DFT results

r2SCAN predicts that Fe6GaCd (P4/mmm) (remark: doubtful: the cell is unstable against strain in DFT) has an elastic tensor component C11 of 135.2 GPa, an elastic tensor component C12 of 153.2 GPa, an elastic tensor component C13 of 141.5 GPa, an elastic tensor component C33 of 163.4 GPa and an elastic tensor component C44 of 113.0 GPa.
PBEsol predicts that RbKCu₄Cl₄I₂ (Pm) (biaxial ε_∥ = +1.5%, (100) plane) has a calculated band gap of 2.0 eV.
vdW-DF predicts that Ni₆AlTe₂ (I4mm) (remark: doubtful: the average over energy may be far from the value at the Fermi level itself, and can even change the other way) has a density of states within about 0.2 eV of the Fermi energy of 0.616 states/eV per atom.
HSE06 gives MoSeTe (C2/m) a calculated band gap of 0.0 eV.
OFR2 predicts that Li₅PSe (P4/mmm) has a volume of 15 Å³/atom.
HSE06 gives CrPt5 (Pm) (+2.4% uniaxial strain along [010], other dimensions held) a total magnetic moment per atom of 0.0 Bohr magnetons per atom.
rMS-RPBEl predicts that Zr3MnAl3Si2 (P-62m) has a volume of 17 Å³/atom.
SevenNet-0 (machine-learned potential) predicts that Hf₂Rh (I4/mmm) has an elastic tensor component C44 of 14.05 GPa, a VRH Poisson's ratio of 0.434, a polycrystalline P-wave velocity of 3.721 km/s, a speed of sound (shear waves, polycrystal) of 1.270 km/s and a θ_D^el of 161.3 K. As measured, Hf2Rh (Ti2Ni type, Fd-3m) has a Debye temperature of 176 K (calorimetric, as-cast, low-temperature specific heat).